Nb$_3$S$_2$ (I4/mmm)
functional: r2SCAN+rVV10
energy of formation: -0.94 eV/atom

C$_7$H$_8$Se (P2$_1$)
functional: rVV10
mean electron mass: 1.52 m_e